DFT results

According to DFT (r2SCAN), RuSbS (P21/c) (remark: without LO-TO splitting) has a highest zone-center phonon frequency of 410 cm⁻¹.

According to hybrid DFT (HSE06), La2Ni3P4 (P-4m2, #115) (remark: doubtful: it includes the strain energy of another functional's geometry) has a formation energy of -1.12 eV per atom.

At the PET-MAD-S 1.6 (machine-learned potential) level, AgHg2LuSe2S2 (Cm, #8) (remark: without LO-TO splitting) shows a highest zone-center phonon frequency of 297 cm⁻¹.

According to HISS+SOC, tungsten monohydride (P6_3/mmc, #194) has a calculated band gap of 0.00 eV.

At the DFT (PBEsol) level, HfTi2O (Cmmm, #65) shows a lattice constant a of 4.559 Å, a lattice constant b of 8.292 Å, a lattice constant c of 2.989 Å, a density of 8.530 g/cm³ and a mean distance to the nearest neighbour of 2.122 Å.

According to DFT (r2SCAN), V3B4 (Immm, #71) has a formation energy of -0.88 eV per atom. Measurements on it find a formation enthalpy of -486.6 kJ/mol (298 K).

At the DFT (r2SCAN) level, silver hexafluorotitanate (P-31m, #162) shows a volume of 14.4 Å³ per atom.

At the BEEF-vdW level, WReS3Te (P3m1, #156) shows a density of states within about 0.2 eV of the Fermi level of 0.385 states/eV per atom.

According to WC, Ni3In (P6_3/mmc, #194) ((11-20) plane strained biaxially by +3%) has a density of states within about 0.2 eV of the Fermi level of 1.199 states/eV per atom, a spin polarisation near the Fermi level of -38.09 % and a largest spin moment on one atom of 0.190 μB.

According to r2SCAN+SOC, Hf2Ir (I4/mcm, #140) has a calculated band gap of 0.00 eV.

According to hybrid DFT (HSE06), Ti2Nb4C3 (P-3m1, #164) has a density of states within about 0.2 eV of the Fermi level of 0.630 states/eV per atom.

At the MACE-MPA-0 (machine-learned potential) level, Ti3Au2Pb (P4/mmm, #123) shows a volume of 18.6 Å³ per atom.

At the DFT (PBEsol) level, Cd3Ga3As3SeS2 (Cm, #8) shows a hole mass (harmonic mean over directions) of 0.079 m_e.

At the WC level, bcc metallic lithium (uniaxially strained by -1.2% along [001]) shows a resistivity times mean free path, ρλ (in the basal plane) of 9.672 10⁻¹⁶ Ω m² and a resistivity times mean free path, ρλ (along c) of 9.652 10⁻¹⁶ Ω m².

At the DFT (PBEsol) level, MgCdZn2Te4 (P-42m, #111) shows a formation energy of -0.49 eV per atom.

According to DFT (PBEsol), TaNi2 (Cmmm, #65) (same cell size and shape as TaRh2) has a density of states within about 0.2 eV of the Fermi level of 1.372 states/eV per atom.

According to hybrid DFT (HSE06), VTaGe4 (C2/m, #12) has a volume of 15.2 Å³ per atom.

At the DFT (LDA) level, WCu3Al4 (Cmmm, #65) (remark: doubtful: it includes the strain energy of another functional's geometry) shows a formation energy of -0.15 eV per atom.

At the DFT (LDA) level, BeZnSn2As4 (I-4) (remark: doubtful: the gap is so narrow that the bands may be inverted) shows a mean electron effective mass of 0.02 electron masses.

At the DFT (PBEsol) level, Ba2Mg2SiGe (Pmc2_1, #26) shows a lowest optical phonon at the zone centre (negative if imaginary) of 58.06 cm⁻¹.

At the DFT (r2SCAN) level, ScGaN2 (Cm, #8) (uniaxially strained by -2% along [010]) (remark: without LO-TO splitting) shows a highest zone-center phonon frequency of 708 cm⁻¹.

At the DFT (r2SCAN) level, Ir8CoRu (P4/m, #83) shows a density of states within about 0.4 eV of the Fermi level of 0.994 states/eV per atom, a highest zone-centre vibration of the computed cell of 218.9 cm⁻¹ and an energy of mixing from Ir4Co and Ir4Ru in the I4/m structure of 36.78 meV/atom.

According to v2-sregTM, Ra2YBiO6 (C2/m, #12) has a mean electron effective mass of 0.40 electron masses.

According to DFT (PBEsol), NaAuS2 (C2/m) has a formation energy of -0.51 eV per atom.

According to hybrid DFT (HSE06), Sc2GaN3 (P2/m) (on the lattice of Sc2AlN3) has a calculated band gap of 1.67 eV.

According to rVV10, Mo2TiSe6 (C2/m, #12) (same cell size and shape as Zr2TiSe6) has a density of states within about 0.2 eV of the Fermi level of 0.513 states/eV per atom.

At the rev-vdW-DF2 level, 1T-hafnium(IV) sulfide (uniaxially strained by +3% along [1-100]) shows a volume of 22.5 Å³ per atom.

According to DFT (PBEsol), Sr3CaLi2 (P4/mmm) (on the lattice of Sr3CaZn2) has a density of states within about 0.2 eV of the Fermi level of 1.063 states/eV per atom, a Drude plasma energy (mean over directions) of 3.272 eV, a Drude plasma energy (in the basal plane) of 3.360 eV, a Drude plasma energy (along c) of 3.088 eV, a resistivity times mean free path, ρλ (mean over directions) of 17.73 10⁻¹⁶ Ω m² and a resistivity times mean free path, ρλ (in the basal plane) of 17.07 10⁻¹⁶ Ω m².

According to DFT (PBEsol), Li8PoTe3 (Pm-3m) has a volume of 22.8 Å³ per atom.

At the TM level, MnIrCo4 (F-43m, #216) shows a net magnetic moment of 1.91 μB per atom.

According to DFT (r2SCAN), Zn6HfO8 (Fm-3m, #225) has a mean electron effective mass of 0.24 electron masses.

At the PET-MAD-S 1.6 (machine-learned potential) level, Ge5S2Se2Te (R3m, #160) (remark: without LO-TO splitting) shows a highest zone-center phonon frequency of 271 cm⁻¹.